First-principles data

## HgBr2 (mercury(II) bromide) in Cmc21
optB86b-vdW results
magnetic moment: 0.00 μB per atom

## BaTiS3 in Cmc21
r2SCAN+rVV10 results
ΔE_f: -1.98 eV/atom